InAlGaN3 (space group Pmn2_1) was studied in LDA (remark: doubtful: it includes the strain energy of another functional's geometry), where its energy relative to the composition-weighted average of InGa2N3 and InAl2N3 in their Pmn21 forms equals -9.240 meV/atom.
Within HSE06, a substitutional As impurity at the Te site (As_Te) in a sheet of Hf2S3Te (1 in 6) (remark: doubtful: it includes the strain energy of another functional's geometry) is found to have a substitution energy of 1.31 eV.
The (010) surface of Bi2S2Se (space group Immm) (8.3 Å film) was studied in r²SCAN, where its E_vac − E_CBM equals 4.57 eV.
A substitutional Ga impurity at the Sb site (Ga_Sb) in skutterudite SrRu4Sb12 (1 in 24) was studied in r²SCAN, where its N(E) within ~0.4 eV of E_F equals 0.437 states/eV per atom.
Ca2AuGa (space group P4/mmm) was studied in r²SCAN, where its bulk modulus K equals 48 GPa.
Within PBEsol, Co7Cu (space group Imm2) is found to have a longitudinal sound speed in the polycrystalline material of 6.272 km s⁻¹, an aggregate shear-wave velocity V_S of 3.317 km s⁻¹ and a Θ_D (elastic) of 504.2 K.
UMoB4 (space group Cmmm) was studied in PBEsol, where its cell length a equals 7.281 Å, its unit-cell edge length b equals 9.284 Å, its lattice parameter c equals 3.621 Å, its D_calc equals 10.24 g/cc, its mean nearest-neighbor separation equals 1.981 Å and its average distance from Mo to its 11 nearest neighbors equals 2.395 Å.
A substitutional Nb impurity at the vanadium site (Nb_V) (9-fold site) in SrV3O7 (space group Pmmn) (1 in 12) was studied in vdW-DF, where its computed maximum bandgap in the neighbourhood of the Fermi energy equals 0.483 eV and its computed highest occupied to lowest unoccupied eigenvalue gap equals 0.483 eV.